cubic Cu7YO12 (No. 204), (100) surface plane, top layer 2 O, then 2 O and 4 Cu, from the bulk band edges | r2SCAN meta-GGA | valence band maximum below the vacuum level 6.91 eV
trigonal Bi2Mg2Ca (No. 164), (0001) surface plane, top layer Mg, then Bi, from the bulk band edges | r²SCAN+rVV10 | valence band maximum below the vacuum level 3.68 eV